Simulation summary

HSE predicts that Ba2SnSe2S2 (#11) has a crystallographic density D_x of 4.551 g/cm³, a mean nearest-neighbor separation of 2.637 angstrom, a unit cell dimension a of 7.266 angstrom, a b-axis lattice constant of 7.310 angstrom, a cell parameter along the c axis of 8.918 angstrom and an angle β between the conventional lattice vectors a and c of 108.6 deg.

r²SCAN gives Ba2Au5Sb2P (P-4m2) a crystallographic density D_x of 9.923 g/cm³, a mean nearest-neighbor separation of 2.884 angstrom, a unit cell dimension a of 5.107 angstrom, a cell parameter along the c axis of 9.844 angstrom and an average P-site bond length (4 nearest neighbors) of 2.753 angstrom.

r²SCAN predicts that Co2Se3 (#11) has a crystallographic density D_x of 6.809 g/cm³, a mean nearest-neighbor separation of 2.347 angstrom, a unit cell dimension a of 6.134 angstrom, a b-axis lattice constant of 3.495 angstrom, a cell parameter along the c axis of 8.287 angstrom and an angle β between the conventional lattice vectors a and c of 103.1 deg.

GGA-PBEsol predicts that Ir2As5O12 (C2/m) has a crystallographic density D_x of 6.895 g/cm³, a mean nearest-neighbor separation of 1.891 angstrom, a unit cell dimension a of 13.34 angstrom, a b-axis lattice constant of 5.604 angstrom, a cell parameter along the c axis of 6.754 angstrom and an angle β between the conventional lattice vectors a and c of 114.9 deg.

r²SCAN gives HMnOBr (#36) a crystallographic density D_x of 4.266 g/cm³, a mean nearest-neighbor separation of 1.719 angstrom, a unit cell dimension a of 3.588 angstrom, a b-axis lattice constant of 6.207 angstrom, a cell parameter along the c axis of 10.62 angstrom and an average Br-site bond length (6 nearest neighbors) of 2.747 angstrom.

HSE06+D3 gives SiCl3At (#31) a crystallographic density D_x of 2.997 g/cm³, a mean nearest-neighbor separation of 2.122 angstrom, a unit cell dimension a of 8.350 angstrom, a b-axis lattice constant of 7.207 angstrom, a cell parameter along the c axis of 6.343 angstrom and an average Cl-site bond length (first coordination sphere) of 2.029 angstrom.

Measurements on UAsSe (PbFCl type, P4/nmm) find a density of 9.831 g/cm³ (X-ray diffraction). GGA-PBEsol gives UAsSe (#139) a crystallographic density D_x of 10.42 g/cm³, a mean nearest-neighbor separation of 2.860 angstrom, a unit cell dimension a of 3.939 angstrom, a cell parameter along the c axis of 16.10 angstrom and an average Se-site bond length (5 nearest neighbors) of 2.906 angstrom.

r²SCAN gives MnNi4Ge6 (I-42m) a crystallographic density D_x of 7.307 g/cm³, a mean nearest-neighbor separation of 2.352 angstrom, a unit cell dimension a of 6.225 angstrom, a cell parameter along the c axis of 8.509 angstrom and an average Ni-site bond length (9 nearest neighbors) of 2.498 angstrom.

GGA-PBEsol predicts that NiPt5Zn4 (P4/mmm) has a crystallographic density D_x of 15.63 g/cm³, a mean nearest-neighbor separation of 2.634 angstrom, a unit cell dimension a of 2.812 angstrom, a cell parameter along the c axis of 17.41 angstrom and an average Ni-site bond length (12 nearest neighbors) of 2.667 angstrom.

r²SCAN gives La2Ni4ZnTl3 (#115) a crystallographic density D_x of 9.734 g/cm³, a mean nearest-neighbor separation of 2.686 angstrom, a unit cell dimension a of 4.594 angstrom and an average Tl-site bond length (first coordination sphere) of 2.575 angstrom.

r²SCAN predicts that Ir7Ga (#225) has a crystallographic density D_x of 20.61 g/cm³, a mean nearest-neighbor separation of 2.722 angstrom, a unit cell dimension a of 7.698 angstrom and an average Ga-site bond length (12 nearest neighbors) of 2.722 angstrom.

r²SCAN predicts that BaNiBr6 (#166) has a crystallographic density D_x of 4.792 g/cm³, a mean nearest-neighbor separation of 2.525 angstrom, a unit cell dimension a of 9.999 angstrom, a cell parameter along the c axis of 8.109 angstrom and an average Br-site bond length (first coordination sphere) of 2.412 angstrom.

r²SCAN gives CdSnBr6 (P3) a crystallographic density D_x of 4.698 g/cm³, a mean nearest-neighbor separation of 2.613 angstrom, a unit cell dimension a of 6.835 angstrom and a cell parameter along the c axis of 18.62 angstrom.

GGA-PBEsol predicts that L10 CoPd has a crystallographic density D_x of 10.84 g/cm³, a mean nearest-neighbor separation of 2.612 angstrom, a unit cell dimension a of 2.625 angstrom, a cell parameter along the c axis of 3.676 angstrom and an average Co-site bond length (12 nearest neighbors) of 2.616 angstrom.

r²SCAN+D3(BJ) gives Sc6S2Se2Te5 (#12) a crystallographic density D_x of 4.609 g/cm³, a mean nearest-neighbor separation of 2.687 angstrom, a unit cell dimension a of 20.58 angstrom, a b-axis lattice constant of 3.964 angstrom, a cell parameter along the c axis of 10.31 angstrom and an angle β between the conventional lattice vectors a and c of 104.5 deg.

r²SCAN gives Ag2HgSnS2Te2 (#39) a crystallographic density D_x of 6.091 g/cm³, a mean nearest-neighbor separation of 2.585 angstrom, a unit cell dimension a of 8.706 angstrom, a b-axis lattice constant of 8.899 angstrom, a cell parameter along the c axis of 12.03 angstrom and an average Sn-site bond length (4 nearest neighbors) of 2.610 angstrom.